## Cd3N2 (space group C2/m)
r²SCAN results
remark: without LO-TO splitting
maximum zone-center phonon frequency (no LO-TO splitting): 486 cm⁻¹

## β-ZrNBr
CHGNet 0.3.0+D3(BJ) (machine-learned potential) results
remark: without LO-TO splitting
maximum zone-center phonon frequency (no LO-TO splitting): 411 cm⁻¹

## YGaF6 (space group Fm-3m)
SevenNet-0 (machine-learned potential) results
remark: without LO-TO splitting
maximum zone-center phonon frequency (no LO-TO splitting): 610 cm⁻¹

## Sn3Ge3Si4 (space group R3m)
GGA-PBEsol results
remark: without LO-TO splitting
maximum zone-center phonon frequency (no LO-TO splitting): 404 cm⁻¹